{"formula": "diamond cubic Si", "case": "Co–Sn defect pair (Coᵢ–Sn_Si), charge +1, spin 1, approx. C2v", "xc": "r²SCAN on HSE06 geometries", "total spin population on the Co atoms [electrons]": 1.64, "total spin population on the Si atoms [electrons]": 0.37, "total spin population on the Sn atoms [electrons]": -0.01}